Calculated properties

BaCaPI (R3m) / AM05 / cell volume per atom 34 A^3/atom
Hg4SeTe3 (P3m1), on the lattice of Hg4STe3 / HSE / computed band-gap energy 0.0 eV
Hf₄ZnSnO₂ (P6̄m2) / SevenNet-l3i5 (machine-learned potential) / cell volume per atom 17 A^3/atom
La2AuAg3 (Pmm2) / MACE-MPA-0 (machine-learned potential) / cell volume per atom 25 A^3/atom
PbS (R3m) / AM05 / computed band-gap energy 1.5 eV; vs measured: PbS (Fm-3m): band gap 0.41 eV (bulk)
PdPtAgGa (I4/mmm) / HSE / computed band-gap energy 0.0 eV
FePt2Ni (P4/mmm) / EAM (force field) / cell volume per atom 13 A^3/atom
Hf4PtRh (P4/mmm) / GGA-PBEsol (remark: without LO-TO splitting) / top zone-centre optical mode 178 cm-1
Hf₄GaC₂Se (P6̄m2) / GGA-PBEsol / elastic stiffness constant C33 291.4 GPa / elastic stiffness constant C44 125.0 GPa / Poisson's ratio (Hill) 0.202 / vL (polycrystal) 5.200 km s⁻¹ / S-wave velocity of the polycrystalline material 3.177 km s⁻¹ / elastic-constant Debye temperature TD 417.2 K
ordered SnSe₁.₇₅S₀.₂₅ (R3m) / MACE-MPA-0 (machine-learned potential) / Hill shear modulus 19.50 GPa / E_Hill 49.15 GPa / max. Γ phonon freq. (computed cell) 247.9 cm-1 / mixing energy relative to SnS₂ and SnSe₂ in the Fd3̄m structure 2.560 meV/atom / Poisson's ratio (Hill) 0.260 / vL (polycrystal) 3.355 km s⁻¹
SnPbMg₂SeTe₃ (Pm) / SevenNet-l3i5 (machine-learned potential) (remark: without LO-TO splitting) / top zone-centre optical mode 245 cm-1
BaPdZn2Si (I4mm) / AM05 / cell volume per atom 20 A^3/atom